Calculated properties

pristine W(110), band of the antisymmetric Mo-Cl stretch of Cl bonded to Mo and W (one mode per cell) at the reacting site before the step MoCl4* → MoCl3* + Cl* (earlier: MoCl5 dissociates at its bond to Cl), cell area 1.1 nm² by r2SCAN+rVV10 (remark: such values missed their lab check in r2SCAN+rVV10) => harmonic wavenumber 306 cm-1
cluster of 5 Co atoms on the bare (010) surface of α-MoO₃, lowest-lying isomer found, unreacted with the support by r2SCAN+rVV10 (remark: this method missed its lab check; an atom lies within the surface; the flat form isn't level; the reference is hcp Co, though this method puts fcc lower) => energy per atom relative to the bulk metal 1.00 eV
dissociation of adsorbed Al(CH₃)₂Cl₂ into adsorbed Al(CH₃)Cl₂ and CH₃ on the Al-terminated (110) surface of D0₂₃ ZrAl₃ by RPBE//rev-vdW-DF2 (remark: this method puts whole depositions too far uphill) => reaction energy (each species adsorbed separately) -0.28 eV
diffusion of the interstitial B along the coincidence interface of Al3Sc(111) with Ta-terminated WC-type TaN(0001), 1:4 heterointerface supercell, azimuthal angle 0°, misfit strain of -1.6% and -1.6% accommodated in TaN by PBEsol (remark: the same calculation in r2SCAN missed its lab check; an idealized interface) => migration barrier (along [10-1]) 1.90 eV, migration barrier (along [-12-1]) 1.90 eV, migration barrier in the easiest direction minus the bulk's 0.27 eV, migration barrier in the easiest direction minus the bulk's, plus the segregation energy -0.64 eV
amorphous In-Ga-Zn oxide (In:Ga:Zn = 2:1:3), 10 O atoms (those within 4 Å of the defect) at interstitial H (charge -1; as H on metal; nearest metals Ga at 1.6 Å, Zn at 1.9 Å, Zn at 3.1 Å, In at 3.2 Å and In at 3.3 Å) by r2SCAN (remark: not checked against measurements; a learned potential made the glass; usually not the lowest form at this charge; includes a lasting rearrangement of the glass; without the cell's charged background, about 0.2 eV higher per unit of positive charge) => mean initial-state O 1s binding-energy shift (relative to the same atoms without the defect) 0.00 eV
reaction Ir(MeCp)(cod)* → Ir(cyclo[CCH2CH2CHCHCH2CH2CH])(MeCp)* + H* on Ir(211) precovered with 1.1 (MeCp) per nm², 1.82 nm² cell, cod: 1,5-cyclooctadiene by RPBE//rev-vdW-DF2 (remark: it binds differently on the clean surface) => energy of the transition state less that on the clean surface, both relative to the gas 0.97 eV
Nb [Im3̄m], Clᵢ, ground-state site, Cl–Nb coordination number 6, chlorine uptake from HCl with H₂ evolution by r2SCAN (remark: not checked against measurements) => solution energy (without zero-point energy) 1.62 eV, solution energy (with zero-point energy) 1.64 eV
rearranged form of fluorinated β-Ga2O3(010), with terminal F and bridging F, recoil ejection of O from the surface, kick 50° from the outward normal at a random open azimuth to the O atom, which has 3 O-Ga bonds to the surface and lies 1.75 Å below the highest atom, 1.37 nm² cell at 0 K by r2SCAN molecular dynamics (remark: not checked against measurements) => outward kinetic energy left to the O once it has escaped (estimated after a recoil of 12.45 eV) 0.38 eV, outward kinetic energy left to the O once it has escaped (estimated after a recoil of 13.83 eV) 1.54 eV, outward kinetic energy left to the O once it has escaped (estimated after a recoil of 17.85 eV) 4.20 eV
Al(CH₃)₂Cl* dissociation to Al(CH₃)₂* + Cl* over Al-precovered, Al-terminated Al₃Ta(110) (17.2 adatoms/nm²), surface cell area 1.4 nm² by r2SCAN+rVV10//rev-vdW-DF2 (remark: this method puts whole depositions too far uphill) => reaction energy (each species adsorbed separately) -0.22 eV
substitutional F on the O site in amorphous In-Ga-O (In:Ga = 2:1), 5-site average, defect anion coordination 1 In + 1 Ga, EF = EC, chemical potentials from ½F₂ and ½O₂ by HSE06 (remark: a learned potential made the glass; not checked against measurements) => formation energy (charge +1) -1.34 eV
Al₃Ru₂ [I4/mmm], free-standing [110] NW (diameter 0.44 nm), 5 atoms per unit cell, composition Al₃Ru₂ by PBEsol on rescaled r2SCAN geometries (remark: not checked against measurements) => excess energy over the bulk crystal (0 K) 2.009 eV/atom, excess energy per nominal surface area (0 K) 2.65 J/m²
monoclinic ZrO2 [P21/c], Ca on Zr's site next to a vacancy of O, in its lowest form at each charge by HSE06 (remark: not checked against measurements) => transition level above valence band (-1/-2) 4.88 eV, pressure coefficient of the transition level's height above the valence band (-1/-2) 6 meV/GPa, pressure coefficient of the transition level's depth below the conduction band (-1/-2) -10 meV/GPa
substitutional carbon on the oxygen site with additional hydrogen in the vicinity of the amorphous Al₂O₃/bixbyite In₂O₃(001) interface, at a depth of 2.5 Å from interface 1 in bixbyite In₂O₃ by r2SCAN (remark: one site in one model; the defect moves or rebonds away from this site; an unsure charge correction; the passivant doesn't stay bonded at the defect; includes a wider rearrangement of the stack; its depth differs with its charge; not checked against measurements) => binding energy (positive if bound) relative to interstitial H 7.3 Å into the bixbyite In2O3 (Fermi level at the VBM of bixbyite In2O3) 1.02 eV, binding energy (positive if bound) relative to interstitial H 7.3 Å into the bixbyite In2O3 (Fermi level at mid-gap of bixbyite In2O3) 1.02 eV
cubic O₃Sc₂ [Ia3̄], Agᵢ by r2SCAN with HSE06 band edges (remark: a further charge may be stable; a lower state may be missing; the guest may have taken a host atom's site) => lowest stable charge -1 e
amorphous In-Ga-Zn oxide (In:Ga:Zn = 3:1:1), O atom (bonded to 2 In and 1 Zn; to 3 In and 1 Zn without the defect; 3.88 Å from the defect) at interstitial H (charge +1; as a hydroxyl; nearest metals Zn at 2.4 Å, Zn at 2.4 Å, In at 2.7 Å, In at 2.9 Å and Ga at 3.0 Å) by HSE06 on r2SCAN geometries (remark: such values missed their lab check; a learned potential made the glass; the sign means little, as η is near 1) => quadrupole coupling C_Q of ¹⁷O -4.42 MHz
elementary step HCOOH* → CHOH* + O* on CH₂CHCH₂-covered Mo(110) with 2.7 preadsorbed CH₂CHCH₂ per nm², surface cell area 1.12 nm² by harmonic transition-state theory on RPBE//rev-vdW-DF2 => log10 of the forward rate constant in s⁻¹ (200 °C) 9.2, log10 of the forward rate constant in s⁻¹ (300 °C) 9.9, log10 of the forward rate constant in s⁻¹ (400 °C) 10.4
(2×1)-reconstructed Ge(100) surface with one Ge–OH and one Ge–H per dimer, all Ge–OH on the same side of the row, N atom (in C6H18N3Ti; bonded to 2 C and Ti; accepting an H bond from O; one of 3 alike) of the adsorbed product of the step O-H* + Ti(NMe2)4 → O-Ti(NMe2)3* + HNMe2, θ = 0.78 nm⁻² by r2SCAN ΔSCF on r2SCAN+rVV10 geometries (remark: not checked against measurements; the product may have lower forms) => core-level N 1s binding-energy shift (relative to N bonded to 2 C and Ti in gaseous Ti(NMe2)4) -0.37 eV, initial-state part of the N 1s shift (relative to N bonded to 2 C and Ti in gaseous Ti(NMe2)4) 0.73 eV, final-state (screening) part of the N 1s shift (relative to N bonded to 2 C and Ti in gaseous Ti(NMe2)4) -1.10 eV
exit-channel complex of the gas-phase Ru(CH₃)F₄ + Al(CH₃)₃ → Ru(CH₃)₂F₃ + Al(CH₃)₂F ligand exchange, S = 3/2 by PBE0-D3(BJ)//ωB97X-D3(BJ) (remark: not checked against measurements) => enthalpy at 298 K relative to the separated reactants -258.2 kJ/mol
fluorinated monoclinic HfO2(-111), with 18.3 F per nm², after adding 6.1 HF per nm², one impact of a neutral 50 eV Ar atom, incident along the normal, aimed at a point 0.1 Å from the highest Hf atom, on a line that passes 1.11 Å from F 1.6 Å above the top and 1.72 Å from F 1.2 Å above the top, slab at 0 K, depths below the host's highest atom, negative above it by r2SCAN molecular dynamics (remark: the total energy wasn't well conserved; one trajectory, not a mean) => gain in potential energy (at 27.4 fs) 24.15 eV, gain in potential energy (at 37.3 fs) 11.29 eV, gain in potential energy (at 46 fs) 11.67 eV, gain in potential energy (at 54.6 fs) 10.54 eV, gain in potential energy (at 62.9 fs) 11.54 eV, gain in potential energy (at 103.2 fs) 18.69 eV
CdS [F4̄3m], under [100] uniaxial tensile stress by RPBE (remark: past the first instability in r2SCAN) => true tensile stress (at 25% tensile strain) 11.1 GPa, true tensile stress (at 27.5% tensile strain) 12.3 GPa, true tensile stress (at 30% tensile strain) 13.5 GPa, true tensile stress (at 32.5% tensile strain) 14.6 GPa, true tensile stress (at 35% tensile strain) 15.6 GPa, true tensile stress (at 37.5% tensile strain) 16.5 GPa
Si-terminated NbSi₂(101̄2) with one Nb atom 4.1 Å below the surface replaced by Rh by BEEF-vdW on rescaled rev-vdW-DF2 geometries (remark: the same calculation in rev-vdW-DF2 missed its lab check on pure metals) => substitution energy (Rh taken from solid Rh, Nb returned to solid Nb) 0.86 eV
aqueous [SbOF4(OH)]²⁻, octahedral, singlet by ωB97M-V/SMD//B3LYP-D4 with no outer waters => HOMO energy -9.894 eV, LUMO energy (may be a diffuse state) 0.419 eV, continuum solvation energy -881.3 kJ/mol, dipole moment (about the center of mass) 5.74 D
rutile GeO₂, Ru_Ge, charge 0, spin 1, about D2h symmetry, nucleus: O with 3 Ge at 1.87 to 1.92 Å, 3.46 Å from the atom with the most spin, mean of 4 alike by PBEsol on HSE06 geometries => isotropic ¹⁷O hyperfine coupling a -2.17 MHz, axial ¹⁷O hyperfine coupling b (A∥ = a + 2b) -0.35 MHz, quadrupole coupling eQVzz/h of ¹⁷O 7.77 MHz, net spin on the atom (in its Voronoi cell) 0.004 electrons
amorphous In-Zn oxide (In:Zn = 1:5), O atom (neighbours Zn at 1.89 Å (which has 3 O), Zn at 1.94 Å (4 O), Zn at 1.98 Å (4 O), Zn at 2.00 Å (4 O); 3.04 Å from the defect) at an O vacancy (charge +2; the missing O was bonded to 1 In and 3 Zn; nearest metals Zn at 2.4 Å, Zn at 2.5 Å, Zn at 2.7 Å, Zn at 3.1 Å and In at 3.1 Å) by LAK with a full core hole on r2SCAN geometries (remark: such values missed their lab check; a learned potential made the glass; includes a lasting rearrangement of the glass) => shift of the onset of the O K-edge absorption (relative to the same atom without the defect) -0.15 eV, shift of the centroid of the O K-edge absorption (relative to the same atom without the defect) 0.18 eV